Calculated properties

At the r2SCAN-L level, Zr2Ni4ZnAl (P-3m1) shows a formation energy of -0.5 eV per atom.
At the GGA-PBEsol level, Fe3N2 (iron nitride) (R-3c, No. 167) shows a formation energy of -0.1 eV per atom.
According to GGA-PBEsol, Pt2Si3 (platinum silicide) (P-4c2, No. 116) has a formation energy of -0.3 eV per atom.
At the SevenNet-l3i5 (machine-learned potential) level, ordered Ba3Si0.5Ge0.5O (P4/mmm, No. 123) shows a formation energy of -1.2 eV per atom.
At the r²SCAN level, Ba2SrPbS4 (barium strontium lead sulfide) (P2/m, No. 10) shows a formation energy of -2.0 eV per atom.
At the GGA-PBEsol level, Ru3Cu2 (R-3m) shows a formation energy of 0.2 eV per atom.
According to r²SCAN, intermetallic La2Cu2Cd (Immm, No. 71) has a formation energy of -0.2 eV per atom.
At the rev-vdW-DF2 level, Pb3Cd2S5 (lead cadmium sulfide) (R3m, No. 160) shows a formation energy of -0.6 eV per atom.
At the optB88-vdW level, sodium pyrosilicate (P2/c, No. 13) (remark: doubtful: it includes the strain energy of another functional's geometry) shows a formation energy of -2.4 eV per atom. In the lab, Na6Si2O7 (phase not stated) shows a formation enthalpy of -2.4755 eV/atom (298 K).
At the r²SCAN level, ordered In0.25Ga0.75P0.5Sb0.5 (Cc, No. 9) shows a formation energy of -0.3 eV per atom.
According to WC, SnPb4CGe4 (I-4m2, No. 119) (remark: doubtful: it includes the strain energy of another functional's geometry) has a formation energy of 0.6 eV per atom.
According to r²SCAN, intermetallic SrZn5 (F-43m, No. 216) has a formation energy of 0.0 eV per atom.
At the LAK level, SrCaMgH6 (strontium calcium magnesium hydride) (P3m1, No. 156) shows a formation energy of -0.5 eV per atom.
At the vdW-DF3-opt2 level, Rb2SrCdBi2 (P-4m2) shows a formation energy of -0.6 eV per atom.
At the GGA-PBEsol level, CdGaAsSe (R3m, No. 160) shows a formation energy of -0.4 eV per atom.
According to r²SCAN, SnPt3Te8 (tin platinum telluride) (P2/m, No. 10) has a formation energy of -0.4 eV per atom.
According to LDA, MgAuAs (P63/mmc) has a formation energy of -0.2 eV per atom.
At the LDA level, AgSnAs (silver tin arsenide) (R-3m, No. 166) (remark: doubtful: it includes the strain energy of another functional's geometry) shows a formation energy of 0.1 eV per atom.
At the SevenNet-l3i5 (machine-learned potential) level, intermetallic NdZnAl (P-62m, No. 189) shows a formation energy of -0.4 eV per atom.
According to HSE06, Na3Nb2S11 (sodium niobium sulfide) (C2/c, No. 15) (remark: doubtful: it includes the strain energy of another functional's geometry) has a formation energy of -0.8 eV per atom.
According to PET-OMat-S (machine-learned potential), intermetallic FePd2PtNi4 (Pmmm, No. 47) has a formation energy of 0.0 eV per atom.
At the GGA-PBEsol level, HfVCr2N2 (hafnium vanadium chromium nitride) (Amm2, No. 38) shows a formation energy of -0.8 eV per atom.
At the RPA@r2SCAN level, MnN2S2 (P-3m1, No. 164) shows a formation energy of -0.5 eV per atom.
According to SevenNet-0 (machine-learned potential), Sr4MgZn3Ge4 (Imm2) has a formation energy of -0.5 eV per atom.